We ran r²SCAN+rVV10 on r²SCAN geometries on one impact of a neutral 25 eV Ar atom on Si(111), with one OH on each top Si atom (incident along the normal, aimed at a point 0.1 Å from the highest Si atom, on a line that passes 0.70 Å from H 2.1 Å above the top and 0.18 Å from O 1.7 Å above the top, slab at 0 K) (remark: not checked against measurements; a longer run might end differently; one trajectory, not a mean) and found that its lasting energy change (of the relaxed slab and whatever left it, at rest, over the untouched slab and the free projectile) is 5.20 eV.